formula  case  functional  Ge–Ge_LG distance (LG: leaving group) [angstrom]  imag. freq. (abs. value) [cm-1]  r(Ge–O, forming) [angstrom]  forming bond–leaving group bond angle [°]
second transition state in the aqueous oxidation of the Ge-Ge bond of GeH-Ge at a corner of a ten-atom cage cut from germanium and capped with H, as on a (111) face (a cluster model of germanium) by HO2⁻  3 further explicit waters, etchant at 1 mol/L, multistep oxidation; at this point: Ge-O forms, Ge-Ge breaks, O-O breaks and H transfer  B3LYP-D4/C-PCM  2.703  350  2.540  43